{"compound": "InGa2Sn", "space_group": "P4/nmm, #129", "method": "r2SCAN meta-GGA", "calculated E_gap [eV]": 0.0}
{"compound": "Ba2Ca7Se3Te6", "space_group": "Cm, #8", "method": "evGW0@PBEsol", "calculated E_gap [eV]": 2.8}
{"compound": "Sc5GeS5", "space_group": "C2/m, #12", "system": "(010) surface, 7.8 Å thick film", "method": "r2SCAN meta-GGA", "calculated E_gap [eV]": 0.0}
{"compound": "TaNb2Si4Ge2", "space_group": "P1, #1", "method": "HSE06 hybrid DFT", "calculated E_gap [eV]": 0.0}
{"compound": "Al3In2GaP4As2", "space_group": "Cm, #8", "method": "r2SCAN meta-GGA", "calculated E_gap [eV]": 1.8}
{"compound": "MgFe4Rh5", "space_group": "P4/mmm, #123", "system": "(110) surface, 8.4 Å thick film", "method": "HSE03", "calculated E_gap [eV]": 0.0}
{"compound": "Mn2Ge", "system": "thin (10-10)-oriented layer, ≈14 Å thick, Mn → Fe substitution at the outermost Mn sites", "method": "HSE06 hybrid DFT", "calculated E_gap [eV]": 0.0}
{"compound": "ordered Mg0.8Zn0.2S0.8Se0.2", "space_group": "Cm, #8", "method": "HLE17", "calculated E_gap [eV]": 3.3}